Simulation summary

Compound & Space group & Case & Method & Remark & Result \\
\hline
CuNiO2 & C2/m & - & HSE03 & doubtful: it relaxed to a cell whose proportions differ from the given one's by over 8% & largest spin moment on one atom 0.945 μB \\
rhombohedral FeAlB$_{2}$O$_{6}$ & R$\bar{3}$, rhombohedral & - & LDA & not the ground state & largest spin moment on one atom 4.200 μB \\
monoclinic VAlGaInAs$_{4}$ & Pm, monoclinic & - & PBEsol+SOC & - & largest spin moment on one atom 1.874 μB; largest orbital moment on one atom, in size 0.039 μB \\
monoclinic OsHBr$_{6}$ & C2/m, monoclinic & - & LDA & - & largest spin moment on one atom 1.325 μB \\
Li3CeBi2 & P-3m1 & +1.5% biaxial strain in the (10-10) plane, other dimensions held & HISS & - & largest spin moment on one atom 1.008 μB; energy relative to the unstrained cell 3.336 meV/atom; mean in-plane stress, positive in tension 1.454 GPa \\
trigonal OsBaAsO$_{6}$ & P312, trigonal & - & r²SCAN & not the ground state; doubtful: two programs disagree under PBEsol & largest spin moment on one atom 1.578 μB \\
rhombohedral PtNiF$_{6}$ & R$\bar{3}$, rhombohedral & - & optPBE-vdW & - & largest spin moment on one atom 1.629 μB \\
trigonal VHf$_{2}$SSe$_{5}$ & P3m1, trigonal & constrained to the Hf$_{2}$SnSSe$_{5}$ lattice & HSE06 & - & largest spin moment on one atom 1.358 μB \\
Cu2MnZrTe4 & Fmm2 & - & PBEsol+SOC & - & largest spin moment on one atom 4.035 μB; largest orbital moment on one atom, in size 0.037 μB \\
NbFeP & F-43m & on the lattice of NbFeAs & revTPSS & - & largest spin moment on one atom 0.000 μB \\
CaMnTe2O8 & C2/m & - & SCAN+rVV10 & - & largest spin moment on one atom 2.680 μB \\
tetragonal AlNi$_{2}$AgO$_{4}$ & I$\bar{4}$2m, tetragonal & (110) in-plane biaxial strain of -1.2% & PBEsol+U & - & largest spin moment on one atom 1.643 μB \\